Simulation summary

| Compound | Space group | Theory | Result | lab value |
|---|---|---|---|---|
| Mg$_2$CdWTe$_6$ | #225 | PET-OMAD-S (machine-learned potential) | lowest zone-center optical phonon frequency (negative if imaginary) -119.2 1/cm | - |
| fcc Ir | #225 | SevenNet-l3i5 (machine-learned potential) | bulk modulus B 354 GPa | bulk modulus 370 GPa (fcc) |